Calculated properties

1. SnCu (space group P6/mmm), -1.2% biaxial strain in the (0001) plane: r2SCAN+rVV10 DOS near EF (about ±0.2 eV) 0.395 states/eV per atom, E_strain 1.902 meV/atom, mean biaxial stress (tension positive) -0.933 GPa
2. ZnB2ZrO6 (space group R-3): DFT (PBE) calculated smallest valence-to-conduction band gap at the same k-point 4.053 eV
3. MoWSe4 (space group P-3m1), at 3 GPa: GFN1-xTB (tight binding) electron effective mass m* 0.80 m_0
4. CoFeMn2 (space group P4/mmm), -2% uniaxial strain along [001]: SCAN total magnetic moment per atom 1.79 μB per atom